Simulation summary

r2SCAN meta-GGA run on PtPdAgGa in P4mm finished: N(E) within ~0.2 eV of EF = 0.251 states/eV per atom, mean magnitude of the group velocity on the Fermi surface = 9.437 10⁵ m/s, Hill shear modulus = 51.08 GPa, modulus of elasticity (Hill average) = 138.4 GPa, second-order elastic constant C11 = 237.2 GPa, second-order elastic constant C12 = 110.9 GPa
r2SCAN+D3(BJ) run on ScSeF in Pmmn, orthorhombic finished: electron band mass = 3.36 m0
GGA-PBEsol run on RbHSe in P21/m, monoclinic finished: transverse acoustic velocity vT in polycrystalline form = 1.042 km/s, θD from elastic constants = 114.9 K
SevenNet-0 (machine-learned potential) run on Sc4LiZnGa2 in P4/mmm, tetragonal finished: E_form = -0.45 eV atom⁻¹
AM05 run on K2In in P6/mmm, hexagonal finished: N(E) within ~0.2 eV of EF = 0.668 states/eV per atom, mean magnitude of the group velocity on the Fermi surface = 3.769 10⁵ m/s, Hill shear modulus = 4.32 GPa, modulus of elasticity (Hill average) = 11.39 GPa, second-order elastic constant C11 = 21.53 GPa, second-order elastic constant C12 = 10.95 GPa
DD-r2SCANH run on tetragonal zircon BiVO4 finished: computed electronic band gap = 4.23 eV
PET-OMAD-S (machine-learned potential) run on MgScAlTe4 in I-4 (remark: without LO-TO splitting) finished: top zone-centre optical mode = 317 cm^-1
DFT-LDA run on Sc4PtCu2Ga in R-3m, rhombohedral (remark: doubtful: it includes the strain energy of another functional's geometry) finished: E_form = -0.64 eV atom⁻¹
r2SCAN+rVV10 run on PbSnS2 in P-1, triclinic finished: direction-averaged hole mass mh (harmonic mean) = 0.229 m0
HSE06@PBE run on InTe, 2D form finished: computed Eg (direct) = 2.113 eV
HSE06 hybrid DFT run on Sn4SiCGe4 in P1, triclinic, at 2 GPa finished: computed electronic band gap = 0.65 eV
PET-OMat-S (machine-learned potential) run on Zr2Ti2Cr3N7 in R3m, rhombohedral finished: mean atomic volume = 10.0 A^3/atom
RPA@r2SCAN run on VTa2SiC4 in R3m finished: E_form = -0.26 eV atom⁻¹
HSE06 hybrid DFT run on CsNa2TaSe3O in Cm finished: mean atomic volume = 29.9 A^3/atom
HSE06 hybrid DFT run on Li3PSe4 in Pmn21, orthorhombic finished: longest P bond length in the first coordination shell = 2.211 angstrom
HSE06+D3 run on SbS2 in C2/m, monoclinic finished: mean atomic volume = 23.2 A^3/atom
HSE06 hybrid DFT run on MgSiAsP in C2, monoclinic, C2 order finished: energy relative to the I212121 ordering = 0.466 meV per atom
PBEsol+DMFT run on SrMoF6 in Fm-3m, cubic finished: largest long-lived d-shell local moment in the paramagnetic state = 1.851 μ_B, maximum equal-time d-shell moment = 2.077 μ_B
DD-RSH-CAM run on Tl2VSCl5 in I4mm, tetragonal finished: computed Eg (direct) = 3.077 eV
LAK run on Sc4AlC2Pb in P-6m2, hexagonal finished: N(E) within ~0.2 eV of EF = 0.220 states/eV per atom
MVS run on CaAgSb in Pnma, +0.5% biaxial strain in the (001) plane finished: computed Eg (direct) = 0.923 eV
HLE17 run on ZrTe2 in R-3m, rhombohedral finished: N(E) within ~0.2 eV of EF = 0.210 states/eV per atom
r2SCAN meta-GGA run on Zr2Co2Sn in P4/mbm, tetragonal, -1.5% uniaxial strain along [001] finished: unit-cell parameter a = 7.196 angstrom, c-axis length = 3.224 angstrom, density = 8.336 g/cm^3, mean distance to the closest neighbouring atom = 2.662 angstrom, shortest Zr–X distance (X in the first shell) = 2.636 angstrom, longest Zr bond length in the first coordination shell = 2.681 angstrom
r2SCAN meta-GGA run on Mg2Hg3ZnS6 in P3m1, trigonal, at 2 GPa finished: electron band mass = 0.14 m0
HSE06 hybrid DFT run on Tl2PbBr4 in C2/m, monoclinic, -1.2% uniaxial strain along [100] finished: unit-cell parameter a = 14.79 angstrom, b = 4.409 angstrom, c-axis length = 9.427 angstrom, density = 5.835 g/cm^3, mean distance to the closest neighbouring atom = 3.115 angstrom, shortest Br–X distance (X in the first shell) = 3.001 angstrom
r2SCAN meta-GGA run on SnSi4C in Imm2, orthorhombic, -3.6% biaxial strain in the (001) plane finished: mean atomic volume = 17.8 A^3/atom
PET-OMat-S (machine-learned potential) run on BeZnHg4S2Se4 in Cm, monoclinic finished: K0 = 51 GPa
r2SCAN meta-GGA run on LuCuMgAs2 in P3m1, trigonal finished: electron band mass = 0.50 m0
PBE+U run on betaII-Li2MnSiO4 finished: net magnetization = 0.00 μB per atom
HSE06 hybrid DFT run on LaMn2 in Fd-3m, cubic (remark: not the ground state) finished: N(E) within ~0.2 eV of EF = 0.907 states/eV per atom, spin polarisation of the electronic states near the Fermi level = -7.70 %, maximum spin magnetic moment on a single atom = 4.605 μ_B
revTPSS run on NbMoIr6 in P-6m2, hexagonal, +2.4% uniaxial strain along [1-100] finished: computed electronic band gap = 0.00 eV
DFT-LDA run on ordered Hg0.375Mg0.625S0.875Se0.125 in P3m1, trigonal, +2% biaxial strain in the (0001) plane finished: direction-averaged hole mass mh (harmonic mean) = 0.365 m0